Task: estimate the r2SCAN ΔSCF on r2SCAN+rVV10 geometries result for a surface Pt atom (bonded to 9 Pt, and to Ti of the adsorbate; 0.2 Å above the adsorbate-free surface's top heavy atom) beside the adsorbed product of the step Ti(NMe2)4 → Ti(NMe2)3* + NMe2* on clean Pt(111) surface (at a coverage of 0.94/nm²) (remark: its lab check passed, but had no case like this; the program warned about the relaxation's electronic state; the product may have lower forms).
Answer: binding energy of the Pt 4f7/2 photoemission line (zero at the Fermi level, calibrated using one measured line) 71.38 eV, ΔE<sub>B</sub>(Pt 4f7/2) relative to the substrate line 0.32 eV, Pt 4f7/2 BE shift from the substrate line (initial-state part only) -0.08 eV and screening component of the substrate-referenced platinum 4f7/2 binding-energy shift 0.40 eV